Q: What does HSE12s give for orthorhombic InCu2Ba2 (Immm) (remark: doubtful: this method may have relaxed the cell to another structure than the given one)?
A: The atomic volume is 30.9 Å³/atom.

Q: What does r2SCAN+SOC give for ZnHfBi (P4/nmm)?
A: The atomic volume is 22.3 Å³/atom.

Q: What does HSE06 give for orthorhombic Hg2MgTe3 (Imm2) (at 2 gigapascals)?
A: The atomic volume is 33.2 Å³/atom.

Q: What does PBEsol give for hexagonal ZnCaSi (P6_3/mmc)?
A: The atomic volume is 20.4 Å³/atom.